Computed values

| Formula | Symmetry | Case | Method | Remark | Result |
|---|---|---|---|---|---|
| La5ScRh2Zn4 | I4mm, no. 107 | - | SG4 | - | V/N 23.0 Å³ per atom |
| WZrMo2S8 | P-6m2, no. 187 | - | r²SCAN+D3(BJ) | - | formation energy -1.12 eV atom⁻¹ |
| ZrNi2Cu3 | Cmmm, no. 65 | - | PET-OMat-S (machine-learned potential) | - | V/N 13.4 Å³ per atom |
| CdAlGaSe3Te | P1, no. 1 | - | DFT (PBEsol) | - | static dielectric constant ε0 10.6 |
| LaIrAu | P-6m2, no. 187 | - | rSCAN | - | calculated band-gap energy 0.00 eV |
| LaPdGe2Si | I4mm | +2% biaxial strain in the (100) plane, other dimensions held | MS2 | - | density of electronic states g(E) within roughly 0.2 eV on either side of the Fermi level 0.258 states/eV per atom |
| KNaBa2Br6 | R3 | -1.5% biaxial strain in the (0001) plane | PET-OMat-S (machine-learned potential) | - | strain energy Es 0.926 meV atom⁻¹; average in-plane stress (tensile positive) -0.273 GPa |
| LiGeTaO5 | C2/c, no. 15 | - | r2SCAN meta-GGA | - | formation energy -2.49 eV atom⁻¹ |
| ScInAuAl | Pmmm, no. 47 | cell parameters taken from ScInGaAl | WC | - | density of electronic states g(E) within roughly 0.2 eV on either side of the Fermi level 0.449 states/eV per atom |
| Ag2Au | I4/mmm | +2% biaxial strain in the (001) plane | DFT (PBEsol) | - | density of electronic states g(E) within roughly 0.2 eV on either side of the Fermi level 0.274 states/eV per atom; average vF 11.87 10⁵ m/s; strain energy Es 2.749 meV atom⁻¹; average in-plane stress (tensile positive) 1.316 GPa |
| Si2CN4 | Aea2 | -2.4% uniaxial strain along [100] | r²SCAN+rVV10 | - | calculated smallest valence-to-conduction band gap at the same k-point 4.899 eV |
| LaIrIn3 | I4mm, no. 107 | - | HSE06 hybrid DFT | - | formation energy -0.50 eV atom⁻¹ |
| La2Ag4ZnIn3 | Amm2, no. 38 | +2.25% shear deformation between [100] and [010] | HSE12 | - | calculated band-gap energy 0.00 eV |
| Sc2InAlN4 | R-3m, no. 166 | biaxially strained by -1.5% in the (0001) plane | HSE06 hybrid DFT | - | calculated smallest valence-to-conduction band gap at the same k-point 3.222 eV |
| Cr2S3Se | P3m1, no. 156 | pressurized to 4 GPa | LDA+U | without LO-TO splitting | highest optical phonon frequency at Γ 520 cm⁻¹ |
| Ti3Ga | Pm-3m, no. 221 | - | PBEsol+DMFT | - | largest persistent d-electron local moment in the paramagnet 0.216 μB; highest instantaneous on-site magnetic moment of the d electrons 1.672 μB; effective mass enhancement 1.258 |
| Ta4AlGa3B4 | Cm, no. 8 | - | SG4 | - | calculated band-gap energy 0.00 eV |
| AgSc2AsSe2 | I-4m2, no. 119 | uniaxial [100] strain of +2% | r2SCAN meta-GGA | - | strain energy Es 0.988 meV atom⁻¹; axial stress under uniaxial loading (tensile positive) 0.565 GPa |
| Ta3Nb5Mo4 | I4/mmm, no. 139 | - | DFT (PBEsol) | - | K0 219 GPa |
| RbGeO6I | P312, no. 149 | - | DFT (PBEsol) | - | minimum optical phonon frequency ω_min at the Γ point (imaginary modes negative) 70.64 cm⁻¹; one-third of the trace of the high-frequency dielectric tensor 3.093; polarization-averaged long-wavelength refractive index 1.759; signed birefringence (nε − nω) -0.265 |
| ZrAuIn2 | P4/mmm, no. 123 | - | DFT (PBEsol) | - | calculated band-gap energy 0.00 eV |
| Ag2ZnGeSe2Te2 | C2, no. 5 | - | r2SCAN meta-GGA | - | formation energy -0.27 eV atom⁻¹ |
| Ba2AgN | R3m | - | HSE06 hybrid DFT | - | calculated smallest valence-to-conduction band gap at the same k-point 1.106 eV |
| Ba4PBiO | I4mm, no. 107 | - | HSE06 hybrid DFT | - | formation energy -1.59 eV atom⁻¹ |
| RbCsI2Se6 | Pm, no. 6 | - | LAK | doubtful: it includes the strain energy of another functional's geometry | formation energy -0.53 eV atom⁻¹ |
| VW3Se7Te | P3m1 | - | r²SCAN+D3(BJ) | - | density of electronic states g(E) within roughly 0.4 eV on either side of the Fermi level 0.169 states/eV per atom; spin polarization ratio near the Fermi energy -13.77 %; largest single-site spin moment (m_max) 1.082 μB |
| TaNbWMo | P4mm, no. 99 | - | WC | - | calculated band-gap energy 0.00 eV |
| CoAuSn4 | P4/mmm, no. 123 | - | HSE06 hybrid DFT | - | calculated band-gap energy 0.00 eV |
| Sn4SSeTe2 | R3m, no. 160 | biaxially strained by +3.6% in the (11-20) plane | HSE06 hybrid DFT | doubtful: the cells may differ in a second way, such as a distortion that only some of them made, so their differences needn't come from the stated change | calculated smallest valence-to-conduction band gap at the same k-point 0.544 eV |
| V2SiGe | P21, no. 4 | - | r2SCAN meta-GGA | - | V/N 13.6 Å³ per atom |
| PdAu3 | Pmm2 | - | SCAN | - | calculated band-gap energy 0.00 eV |
| MoNAs | Cmc21, no. 36 | - | r2SCAN meta-GGA | - | formation energy -0.09 eV atom⁻¹ |